DFT results

We ran r²SCAN+rVV10 on single Ni atom on Se-deficient freestanding monolayer 1H-WSe2, two neighbouring Se atoms removed from the top surface (remark: not checked against measurements) and found that its penetration barrier from above, relative to the landing site is 3.00 eV and its activation energy for passing through the sheet from below, starting from the landing site is 1.30 eV.